[PBE0-D3(BJ)] gaseous PtCl2 (remark: spin-orbit coupling is treated only roughly): central-atom-to-ligand Pt-Cl distance = 2.145 Å, intrinsic atomic orbital charge on the central Pt = 0.55 e, q(Pt) of the central atom from Bader analysis = 0.61 e
[ωB97X-D3(BJ)] gaseous PtCl(CO)⁺, singlet, cation of: carbonylchloroplatinum: interatomic distance d(Pt-Cl) = 2.166 Å, interatomic distance d(Pt-C) = 1.845 Å, C–Pt–Cl valence angle = 93 deg
[ωB97X-D3(BJ)] gas-phase ligand exchange Pt(MeCp)(CH3)3 + AlCl3 → Pt(MeCp)(CH3)2Cl + Al(CH3)Cl2: d(Pt–Cl) of the new bond in the first product = 2.32 Å, Mayer bond index for the Pt-Cl bond formed in the first product = 0.79, charge on Pt in the first product from Hirshfeld population analysis = 0.49 e, interatomic distance R(Al-C) of the newly created bond in the second product = 1.93 Å, Mayer bond order (MBO) of the newly formed Al–C bond in the second product = 1.13, Hirshfeld atomic charge of Al in the second reaction product = 0.56 e
[ωB97X-D3(BJ)] gaseous PtCl2(CO)2⁺, doublet, cation of: dicarbonyldichloroplatinum: distance between the central Pt atom and a coordinating Cl atom = 2.214 Å, distance between the central Pt atom and a coordinating C atom = 1.987 Å, C–Pt–C valence angle = 180 deg, C–Pt–Cl valence angle = 90 deg, Cl–Pt–Cl valence angle = 180 deg
[ωB97X-D3(BJ)] gas-phase conversion of PtCl₂(CO)₂ to Pt(NH₂NH)Cl(CO)₂ via protonolysis by N₂H₄ with release of HCl: length of the reacting Pt–Cl bond in the first reactant = 2.28 Å, Mayer bond index for the Pt-Cl bond that reacts in the first reactant = 0.81, Pt Hirshfeld charge (first reactant) = 0.33 e, r(H-N) for the reacting bond of reactant 2 = 1.02 Å, Mayer bond order of the reacting H-N bond in the second reactant = 0.99
[ωB97X-D3(BJ)] metathesis reaction PtCl₂(CO)₂ + SiH(CH₃)₃ → PtHCl(CO)₂ + SiCl(CH₃)₃ in the gas phase: length of the reacting Pt–Cl bond in the first reactant = 2.28 Å, Mayer bond index for the Pt-Cl bond that reacts in the first reactant = 0.81, Pt Hirshfeld charge (first reactant) = 0.33 e, r(Si-H) for the reacting bond of reactant 2 = 1.49 Å, Mayer bond order of the reacting Si-H bond in the second reactant = 0.94, Hirshfeld atomic charge q(Si) in the second reactant = 0.36 e
[ωB97X-D3(BJ)] gas-phase ligand exchange Pt(CH3)2(cod) + SiH2Cl2 → Pt(CH3)(cod)Cl + SiH2ClCH3, cod: 1,5-cyclooctadiene: d(Pt–Cl) of the new bond in the first product = 2.31 Å, Mayer bond index for the Pt-Cl bond formed in the first product = 0.78, charge on Pt in the first product from Hirshfeld population analysis = 0.39 e, interatomic distance R(Si-C) of the newly created bond in the second product = 1.86 Å, Mayer bond order (MBO) of the newly formed Si–C bond in the second product = 1.13, Hirshfeld atomic charge of Si in the second reaction product = 0.35 e
[ωB97X-D3(BJ)] gas-phase intermediate on the protolysis route from PtCl₂(CO)₂ + CH₃OH to Pt(CH₃O)Cl(CO)₂ + HCl, multiplicity = 1, with the newly formed Pt-O bond, the pre-existing H-O bond and no other reacting bond: d(Pt–Cl) for the bond broken by the reaction = 3.30 Å, Pt–Cl Mayer BO (bond cleaved in the reaction) = 0.06, d(H–O) for the bond broken by the reaction = 1.00 Å, H–O Mayer BO (bond cleaved in the reaction) = 0.82, Pt-O bond distance (bond that forms during the reaction) = 2.10 Å, Pt–O Mayer BO (bond made in the reaction) = 0.42